Simulation summary

Ga6P5As [C222]; DFT-r2SCAN; computed direct gap E$_{g}$,dir 1.806 eV
monoclinic Li$_{3}$Co$_{2}$AuO$_{6}$ [C2/m, No. 12]; SevenNet-0 (machine-learned potential) (remark: doubtful: it relaxed to a cell whose proportions differ from the given one's by over 8%); lowest q = 0 optical phonon frequency ν$_{opt}$ (minus sign if imaginary) -183.2 1/cm